DFT results

HSE predicts that Sc2SeS2 (Fddd, No. 70) has a calculated direct band gap of 1.62 eV, a D_calc of 3.47 g cm⁻³ and an E_hull (compound itself excluded from the hull) of 1 meV per atom.
r²SCAN gives BaHgO2 (R-3m) a max. principal κ_L (300 K, BTE, r2SCAN) of 9.87 W/m·K and an increase in κ_L from natural abundance to isotopically pure at 300 K in r2SCAN of 0.5 %.
r2SCAN+U predicts that delafossite silver ferrite (R-3m, No. 166) has a magnetic moment of 0.00 μB per atom.
anisotropic Eliashberg theory in r2SCAN gives Sc8C2N3 (C2/m, No. 12) a superconducting transition temperature from anisotropic Eliashberg theory in r2SCAN, including any correction for spin-orbit coupling of 0.0 K.
r²SCAN gives MgCd2ZnTe4 (I-4, No. 82) a calculated direct band gap of 1.70 eV.
r2SCAN+rVV10 gives mu-phase Ta6Ni7(10-14) surface a surface energy σ of 3.14 J m-2.
HSE gives GST124 (R3m, No. 160) (remark: without spin-orbit coupling) a calculated energy band gap of 0.40 eV.
r2SCAN with the coupling to phonons gives Sc2MgO (P63/mmc) a r2SCAN Sommerfeld coefficient of 7.30 mJ/(mol K²).